DFT results

Y2Cu2O5 [Pna21] / r²SCAN+U / maximal altermagnetic spin-splitting energy: 0.07 eV / avg. altermagnetic splitting ΔE_avg: 0.005 eV / E(lowest non-altermagnetic order) − E(lowest altermagnetic order): 0.2 meV per magnetic atom
CsNiInF6 [Imma] / r²SCAN+U / maximal altermagnetic spin-splitting energy: 0.15 eV / avg. altermagnetic splitting ΔE_avg: 0.012 eV / E(lowest non-altermagnetic order) − E(lowest altermagnetic order): 0.4 meV per magnetic atom
orthorhombic LaFeO3 [Pnma] / r²SCAN+U / maximal altermagnetic spin-splitting energy: 0.11 eV / avg. altermagnetic splitting ΔE_avg: 0.015 eV / E(lowest non-altermagnetic order) − E(lowest altermagnetic order): 33.1 meV per magnetic atom